Formula	Space group	System	Method	Surface energy per unit area [J m⁻²]
VTa₂CN₂	Amm2	(0 1 0) surface, 18.1 Å film	GGA-PBE	3.26